Calculated properties

According to DFT (r2SCAN), KAgF2 (Pmma) (remark: doubtful: the cell and its end members may not have kept one structure) has a mixing energy relative to AgF and KF in the P63/mmc structure of 39.45 meV per atom.